Calculated properties

anti-rutile dititanium nitride, (001) biaxial strain, ε∥ = +1%, ε⊥ = 0
functional: PET-OMat-S (machine-learned potential)
strain-induced change in total energy: 3.873 meV/atom
average in-plane stress (σxx + σyy)/2 (tensile > 0): 4.686 GPa

HfTi3Si4 (space group Pm)
functional: PBEsol
volume per atom: 15.2 Å^3/atom